{"compound": "AlPb2NbO6", "space_group": "Pmm2", "system": "on the lattice of ScPb2NbO6", "method": "PBE", "theoretical band gap [eV]": 2.21}
{"compound": "rhombohedral CdCu3SnSiO8", "space_group": "R3m", "system": "ε_biax = -2% in the (0001) plane", "method": "HSE06", "theoretical band gap [eV]": 2.98}